Crystal & Symmetry & System & Theory & Result \\
\hline
AlSiP₃(001) & Pnma & 6.1 Å film & r2SCAN & valence band maximum below the vacuum level 5.34 eV \\
RuIr₅(110) & P4/mmm & 5.7 Å film & PBEsol+DMFT & largest local d moment surviving at long times in the paramagnet 0.195 Bohr magnetons; instantaneous d-shell moment (maximum over sites) 1.639 Bohr magnetons; QP mass enhancement 1.047 \\